Calculated properties

compound  space group  theory  result  measured
Ti2SeS2  Cmc21  r²SCAN+rVV10  ρ_calc 4.37 g/cm³; formation energy ΔEcp relative to the most competing phases -4 meV/atom; E_coh 5.32 eV/atom; total density of states (TDOS) at EF 0.42 per eV per atom  -
α-KNO3  -  r²SCAN+rVV10  ρ_calc 2.26 g/cm³; formation energy ΔEcp relative to the most competing phases 7 meV/atom; E_coh 3.96 eV/atom  density = 2.109 g/cm³ (α, orthorhombic, G0_2), cohesive energy = 1804.1 kJ/mol (enthalpy of atomisation at 298 K)
HfNbO4  I41md  r2SCAN  ρ_calc 7.54 g/cm³; E_coh 7.24 eV/atom  -
TaIrSi  Pnma  r²SCAN+rVV10  ρ_calc 15.24 g/cm³; formation energy ΔEcp relative to the most competing phases -173 meV/atom; E_coh 7.80 eV/atom; total density of states (TDOS) at EF 0.17 per eV per atom  -
ZnGaSe2  P-3m1  r²SCAN+rVV10  ρ_calc 4.96 g/cm³; formation energy ΔEcp relative to the most competing phases 152 meV/atom; E_coh 3.13 eV/atom  -
Mn6RuSn  Fm-3m  r2SCAN  ρ_calc 7.52 g/cm³; E_coh 3.64 eV/atom; total density of states (TDOS) at EF 0.467 per eV per atom  -
Mn2WAl  Fm-3m  r2SCAN  ρ_calc 9.34 g/cm³; formation energy ΔEcp relative to the most competing phases 93 meV/atom; E_coh 4.58 eV/atom; total density of states (TDOS) at EF 0.38 per eV per atom  -
MgSc3GeN5  Cm  r2SCAN  ρ_calc 4.67 g/cm³; formation energy ΔEcp relative to the most competing phases 190 meV/atom; E_coh 5.57 eV/atom  -